cubic cesium strontium bromide by DFT (PBEsol) → B0 19 GPa
rock-salt rubidium chloride (space group Fm3̄m, #225) by DFT (PBEsol) → B0 17 GPa; vs measured: bulk modulus 16.3 GPa (rock salt, 298 K, adiabatic, from single-crystal elastic constants, ultrasonic pulse)
Al₃P₂As (space group I4̄m2, #119) by GFN1-xTB (tight binding) → B0 69 GPa
ErCuNiSi2 (space group I-4m2) by MACE-MPA-0 (machine-learned potential) → B0 124 GPa